When Be/Ge co-doped rocksalt GaN with 8.33% Be and 8.33% Ge on the cation sites (σ = 0, single SQS configuration, Ga₄₀Be₄Ge₄N₄₈) is calculated with r2SCAN+rVV10 (remark: the same calculation in HSE06 missed its lab check), the computed VBM–CBM gap (counting any defect levels) is 1.3 eV.